With DFT-HSE06, we obtain for monoclinic AlCuTeSe (Cc) a calculated band gap of 2.18 eV.
Calculations on Al4As3N (P-43m) with QSGW yield a calculated band gap of 1.28 eV.
With r²SCAN+rVV10, we obtain for Ga$_{2}$Ca$_{3}$Si$_{3}$O$_{12}$ garnet a calculated band gap of 5.31 eV.
Calculations on Ga2SiS (I-42d) with DFT-HSE06 yield a calculated band gap of 2.08 eV.
With DFT-HSE06, we obtain for Ga7MoSi8O28 (P1) a calculated band gap of 2.88 eV.
With DD-r²SCANH, we obtain for tetragonal Al$_{2}$MgSiN$_{4}$ (I$\bar{4}$2m) a calculated band gap of 5.51 eV.
With DFT-HSE06, we obtain for tetragonal Ga$_{2}$Ca$_{3}$N$_{4}$ (I4$_{1}$/acd) a calculated band gap of 2.79 eV.
With DFT-HSE06, we obtain for Cu<sub>16</sub>Cd<sub>8</sub>Sn<sub>7</sub>ReTe<sub>16</sub>S<sub>16</sub> (Fmm2) a calculated band gap of 0.53 eV.
Calculations on Ta11Rh4 (P42/mnm) with DFT-r2SCAN yield a calculated band gap of 0.00 eV.
Calculations on PtIn (P63/mmc) with DFT-r2SCAN yield a calculated band gap of 0.00 eV.
With DFT-HSE06, we obtain for monoclinic Lu$_{8}$Y$_{7}$AlO$_{32}$ (Cm) a calculated band gap of 5.40 eV.
Calculations on wurtsalt ZrZnN$_{2}$ (P3m1) with DD-r²SCANH with spin-orbit coupling yield a calculated band gap of 3.33 eV.